DFT results

According to MACE-MPA-0 (machine-learned potential), CsNaPdH2 (space group I4mm) (-1.5% biaxial strain in the (001) plane) has an elastic strain energy of 1.036 meV/atom and an average in-plane normal stress (+ tensile, − compressive) of -0.504 GPa.

At the PET-OMAD-S (machine-learned potential) level, Ba2SrAs2 (space group P-3m1) (-0.75% biaxial strain in the (0001) plane) shows a lowest zone-centre optic mode frequency (negative when imaginary) of 67.00 cm^-1.

At the B3LYP level, AlBP2 (space group P-4m2) (+0.5% biaxial strain in the (001) plane) shows a calculated smallest valence-to-conduction band gap at the same k-point of 2.244 eV.

At the DFT (r2SCAN) level, TlNO$_3$ (space group R3m) (in the unit cell of KNO$_3$) shows a calculated band gap E$_g$ of 3.01 eV.